DFT results

With r2SCAN+rVV10, we obtain for InTaAs₂Cl₂ (#6) ((001) plane strained biaxially by -0.8%) a computed VBM–CBM gap of 0.00 eV.
With GW (G0W0@LDA), we obtain for ordered Sn₀.₅Si₀.₅O₂ (#65) a computed VBM–CBM gap of 4.27 eV.
With PBE0, we obtain for In₂B₃N₅ (#5) a computed VBM–CBM gap of 4.03 eV.
Calculations on diindium pentatelluride (#87) with HSE yield a computed VBM–CBM gap of 1.31 eV.
Calculations on AlBP₂ (#38) with r2SCAN+rVV10 yield a computed VBM–CBM gap of 0.92 eV.
With AM05, we obtain for intermetallic Ti₂TaCu₃ (#156) (at a pressure of 15 GPa) a computed VBM–CBM gap of 0.00 eV.
Calculations on Pb2ZrTiO6 (Pmm2) (+0.5% biaxial strain in the (010) plane) with LDA+U yield a computed VBM–CBM gap of 2.36 eV.
With GGA-PBE, we obtain for rutile (titanium dioxide) a computed VBM–CBM gap of 1.79 eV. When it is measured, the band gap is 3.03 eV (rutile, direct forbidden).
Calculations on Pb₃HfTi₂O₉ (lead hafnium titanium oxide) (#35) with PBE+U yield a computed VBM–CBM gap of 2.58 eV.
With PBE0, we obtain for GeSi₂N₄ (#74) a computed VBM–CBM gap of 3.99 eV.
Calculations on LuAuH₂F₂ (#160) (constrained to the LuAgH₂F₂ lattice) with PBE+D3(BJ) (remark: doubtful: the gap is so narrow that the bands may be crossed or inverted) yield a computed VBM–CBM gap of 0.10 eV.
Calculations on Sn2PbSi5 (P-42m) (on the lattice of Sn2GeSi5) with HSE yield a computed VBM–CBM gap of 0.51 eV.